Calculated properties

Compound, Case, Functional, "Near-Fermi-level density of states (DOS, window half-width ≈ 0.2 eV) [states/eV per atom]", Energy relative to the unstrained structure [meV atom⁻¹], "Average in-plane normal stress (+ tensile, − compressive) [GPa]"
A15 AuTi3, "+1.6% biaxial strain in the (001) plane, other dimensions held", DFT (r2SCAN), 0.942, 7.729, 5.215